Simulation summary

tantalum(IV) sulfide (R-3m), nanosheet, N = 4 layers
functional: PBE+D3(BJ)
density of states within about 0.2 eV of the Fermi level: 0.482 states/eV per atom

HfRu, (110) film, about 9 Å thick, with Ti for the outermost Hf
functional: vdW-DF-cx
density of states within about 0.2 eV of the Fermi level: 0.771 states/eV per atom

(0001) Co2 Mn1 surface (P-3m1), 11.8 Å slab
functional: r2SCAN
remark: doubtful
density of states within about 0.2 eV of the Fermi level: 1.452 states/eV per atom

(001) β-cobalt surface, 3.5 Å slab
functional: revPBE
density of states within about 0.2 eV of the Fermi level: 1.139 states/eV per atom
spin polarisation near the Fermi level: -73.98 %
largest spin moment on one atom: 1.801 μB

(111) NaTl-type LiCd surface, 11.5 Å slab
functional: BLYP
density of states within about 0.2 eV of the Fermi level: 0.459 states/eV per atom

Co1 Ge1 Pt1 Si1 (Pmc21)
functional: optB88-vdW
density of states within about 0.2 eV of the Fermi level: 0.253 states/eV per atom

Cl3 Ni3 P3 Te1 (R3), nanosheet, 1 ML
functional: PBE+D3(BJ)
density of states within about 0.2 eV of the Fermi level: 0.565 states/eV per atom

Ca3 Hg2, (100)-oriented film, approximately 8 Å thick, with Ag on the outermost Hg sites
functional: PBE+D4
remark: doubtful
density of states within about 0.2 eV of the Fermi level: 0.766 states/eV per atom

(100) ordered Hf0.5Ti0.5Si surface (Pmn21), 7.4 Å slab
functional: PBE
density of states within about 0.2 eV of the Fermi level: 0.605 states/eV per atom

(110) CsCl-type YAu surface, 10.2 Å slab
functional: PBE
density of states within about 0.2 eV of the Fermi level: 0.797 states/eV per atom

Fe2 Ni1 Pt1 (Pmmm)
functional: PBEsol
density of states within about 0.2 eV of the Fermi level: 0.633 states/eV per atom
mean Fermi velocity: 4.072 10⁵ m/s
spin polarisation near the Fermi level: -40.43 %
largest spin moment on one atom: 2.670 μB

rock-salt ZrN (Fm-3m), (001) surface, 4.6 Å film
functional: LDA
density of states within about 0.2 eV of the Fermi level: 0.457 states/eV per atom

ordered Nb0.5Ta0.5C (P4/mmm)
functional: PBEsol
density of states within about 0.2 eV of the Fermi level: 0.341 states/eV per atom
mean Fermi velocity: 8.587 10⁵ m/s

Ta2Co (I4/mcm), (101) surface, 9.7 Å film
functional: revPBE
density of states within about 0.2 eV of the Fermi level: 1.074 states/eV per atom

(001) bcc iron surface (Im-3m), 9.9 Å slab
functional: PBE
density of states within about 0.2 eV of the Fermi level: 1.119 states/eV per atom
spin polarisation near the Fermi level: -19.92 %
largest spin moment on one atom: 2.932 μB

aluminum arsenide, (001)-oriented film, approximately 8 Å thick, with Ga on the outermost Al sites
functional: PBE
density of states within about 0.2 eV of the Fermi level: 0.443 states/eV per atom

CrB-type calcium monosilicide
functional: r2SCAN
density of states within about 0.2 eV of the Fermi level: 0.381 states/eV per atom

orthorhombic nickel germanide (Pnma)
functional: LDA
density of states within about 0.2 eV of the Fermi level: 0.304 states/eV per atom

hexagonal diamond Sn (P63/mmc), (10-10) surface, 11.9 Å film, hydrogen-capped
functional: PBE
density of states within about 0.2 eV of the Fermi level: 0.017 states/eV per atom
surface energy relative to the bulk and H2 molecules: 0.322 J/m²

(100) rutile vanadium dioxide surface, 4.5 Å slab
functional: PBEsol
density of states within about 0.2 eV of the Fermi level: 0.392 states/eV per atom
spin polarisation near the Fermi level: 97.47 %
largest spin moment on one atom: 0.764 μB

(10-11) Pt1 Te1 surface (R-3m), 13.5 Å slab
functional: PW91
density of states within about 0.2 eV of the Fermi level: 0.542 states/eV per atom

WMo4 (I4/m), (110) surface, 4.9 Å film
functional: RPBE
density of states within about 0.2 eV of the Fermi level: 0.997 states/eV per atom

C1 Ge2 Si3 (Imm2)
functional: MS2
density of states within about 0.2 eV of the Fermi level: 0.053 states/eV per atom

gold
functional: PBEsol
density of states within about 0.2 eV of the Fermi level: 0.283 states/eV per atom
mean Fermi velocity: 13.37 10⁵ m/s